First-principles data

Formula, Symmetry, Case, Theory, Result
SiC, P63mc, "lattice Si atom given an initial recoil energy, 4H polytype, on one of the polytype's inequivalent sites, bonded to 4 C, 192-atom cell at 0 K, kicked about 3° off the line of one of its bonds, towards that neighbour, 3° from pointing at a bonded neighbour, 109° from the c axis, on a line that passes 0.1 Å from the C atom 1.9 Å ahead", r2SCAN molecular dynamics, maximum kinetic energy of any atom other than the PKA at a recoil energy of 11.9 eV 5.4 eV; maximum kinetic energy of any atom other than the PKA at a recoil energy of 14.3 eV 6.9 eV; maximum kinetic energy of any atom other than the PKA at a recoil energy of 17.2 eV 8.7 eV; maximum kinetic energy of any atom other than the PKA at a recoil energy of 20.6 eV 10.9 eV; maximum kinetic energy of any atom other than the PKA at a recoil energy of 22.6 eV 12.3 eV; maximum kinetic energy of any atom other than the PKA at a recoil energy of 24.8 eV 13.8 eV
HfO2, -, "lattice O atom given an initial recoil energy, monoclinic baddeleyite structure, axes a < b < c, β = 99°, bonded to 4 Hf, 192-atom cell at 0 K, kicked along [-1 0.34 0.28], 20° from pointing at a bonded neighbour, on a line that passes 0.7 Å from the Hf atom 2.0 Å ahead", r2SCAN molecular dynamics, maximum kinetic energy of any atom other than the PKA at a recoil energy of 11.9 eV 1.6 eV; maximum kinetic energy of any atom other than the PKA at a recoil energy of 20.6 eV 3.0 eV; maximum kinetic energy of any atom other than the PKA at a recoil energy of 24.8 eV 3.6 eV
Al2O3, -, "recoiling O atom, corundum structure, bonded to 4 Al, 190-atom cell at 0 K, kicked about 3° off [11-20], 24° from pointing at a bonded neighbour, on a line that passes 0.2 Å from the O atom 4.8 Å ahead", r2SCAN molecular dynamics, maximum kinetic energy of any atom other than the PKA at a recoil energy of 11.9 eV 3.6 eV; maximum kinetic energy of any atom other than the PKA at a recoil energy of 17.2 eV 5.3 eV; maximum kinetic energy of any atom other than the PKA at a recoil energy of 20.6 eV 6.4 eV; maximum kinetic energy of any atom other than the PKA at a recoil energy of 24.8 eV 7.7 eV; maximum kinetic energy of any atom other than the PKA at a recoil energy of 29.7 eV 9.2 eV; maximum kinetic energy of any atom other than the PKA at a recoil energy of 35.7 eV 10.8 eV
SiO2, -, "lattice Si atom given an initial recoil energy, α-quartz structure, bonded to 4 O, 180-atom cell at 0 K, kicked about 3° off the line of one of its bonds, towards that neighbour, 3° from pointing at a bonded neighbour, 109° from the c axis, on a line that passes 0.1 Å from the O atom 1.6 Å ahead", r2SCAN molecular dynamics, maximum kinetic energy of any atom other than the PKA at a recoil energy of 29.7 eV 16.8 eV
Si3N4, -, "lattice Si atom given an initial recoil energy, β-Si3N4 structure, bonded to 4 N, 182-atom cell at 0 K, kicked about 3° off [-1010], 55° from pointing at a bonded neighbour, on a line that passes 0.9 Å from the N atom 3.2 Å ahead", r2SCAN molecular dynamics, maximum kinetic energy of any atom other than the PKA at a recoil energy of 11.9 eV 0.9 eV; maximum kinetic energy of any atom other than the PKA at a recoil energy of 14.3 eV 1.3 eV; maximum kinetic energy of any atom other than the PKA at a recoil energy of 17.2 eV 1.6 eV; maximum kinetic energy of any atom other than the PKA at a recoil energy of 20.6 eV 2.1 eV; maximum kinetic energy of any atom other than the PKA at a recoil energy of 24.8 eV 2.7 eV; maximum kinetic energy of any atom other than the PKA at a recoil energy of 29.7 eV 3.4 eV